Computed values

According to r2SCAN ΔSCF, a Hf atom (bonded to 6 O at 1.99 to 2.21 Å; bonded to the added O; 3.1 Å into the monoclinic HfO2(010) from the electrode's outer plane) at interstitial O (1.7 Å into the monoclinic HfO2(010) from the electrode's outer plane) in a stack of O-enriched TiN(001)/monoclinic HfO2(010)/TiN(001) heterostructure (O excess of 3.7 nm⁻²) (remark: atoms' shifts narrowly missed their lab check; one small model of the interface; includes a wider rearrangement of the stack; a final state screened by an electron from the metal, up to 1 eV under the poorly screened one; the oxide's binding energies are probably too high) has a difference of the Hf 4f binding energy from that of gaseous HfF4 (the solid's counted from the Fermi level, and the gas's from the vacuum level) of -8.68 eV.